Computed values

| Compound | Space group | System | Functional | Remark | Result |
|---|---|---|---|---|---|
| NiAg4Sn | C2/m | fixed PdAg4Sn cell | r2SCAN meta-GGA | - | density of electronic states g(E) within roughly 0.2 eV on either side of the Fermi level 0.421 states/eV per atom |
| YNiIn | P-62m | - | AM05 | - | density of electronic states g(E) within roughly 0.2 eV on either side of the Fermi level 0.796 states/eV per atom |
| TeOBr2I2 | C2/m | on the lattice of WOBr2I2 | r2SCAN+rVV10 | - | density of electronic states g(E) within roughly 0.2 eV on either side of the Fermi level 0.650 states/eV per atom |
| V6WSn | Pm-3 | - | DFT-LDA | - | density of electronic states g(E) within roughly 0.2 eV on either side of the Fermi level 0.810 states/eV per atom |
| tetragonal SrCuO2 | - | - | DFT (PBEsol) | - | density of electronic states g(E) within roughly 0.2 eV on either side of the Fermi level 0.178 states/eV per atom; Fermi-surface average of vF 6.756 10⁵ m/s; directionally averaged bare plasma frequency 4.131 eV; Drude ħω_p (ab-plane component) 5.051 eV; Drude plasma energy ħω_p along the c axis 0.413 eV; mean ρ0 × λ over crystal directions 20.12 10⁻¹⁶ Ω m² |
| Zr4InN2S | P-6m2 | - | r2SCAN meta-GGA | - | density of electronic states g(E) within roughly 0.2 eV on either side of the Fermi level 0.379 states/eV per atom |
| TaNbN2 | Pmm2 | - | DFT (PBEsol) | - | density of electronic states g(E) within roughly 0.2 eV on either side of the Fermi level 0.067 states/eV per atom; GH 243.0 GPa; modulus of elasticity (Hill average) 592.0 GPa; Poisson's ratio (Voigt–Reuss–Hill average) 0.218; polycrystalline longitudinal sound velocity 7.568 km s⁻¹; polycrystalline shear wave velocity 4.543 km s⁻¹ |
| Y3Fe2In | P4/mmm | - | DFT-LDA | - | density of electronic states g(E) within roughly 0.2 eV on either side of the Fermi level 1.427 states/eV per atom; spin polarization near the Fermi level -57.76 %; highest spin moment of any atom 1.497 μ_B |
| Zn2SnPbSb4 | I-4 | at 1.5 gigapascals | optPBE-vdW | - | density of electronic states g(E) within roughly 0.2 eV on either side of the Fermi level 0.094 states/eV per atom |
| Ta4Mo | R-3m | +2.25% [11-20] uniaxial strain, lateral dimensions fixed | r2SCAN meta-GGA | - | density of electronic states g(E) within roughly 0.2 eV on either side of the Fermi level 1.045 states/eV per atom; E_strained − E_unstrained 8.195 meV atom⁻¹; axial stress under uniaxial loading (tensile positive) 6.578 GPa |
| SrCuSn | P6_3/mmc | - | r2SCAN+D3(BJ)-ATM | - | density of electronic states g(E) within roughly 0.2 eV on either side of the Fermi level 0.826 states/eV per atom |
| MgMnCo2 | P4/mmm | biaxial ε∥ = -2.25%, (001) plane | HSE03 | doubtful: it relaxed to a cell whose proportions differ from the given one's by over 8% | density of electronic states g(E) within roughly 0.2 eV on either side of the Fermi level 0.490 states/eV per atom; spin polarization near the Fermi level -38.97 %; highest spin moment of any atom 4.071 μ_B; E_strained − E_unstrained 5.154 meV atom⁻¹; average in-plane stress (σxx + σyy)/2 (tensile > 0) -2.357 GPa |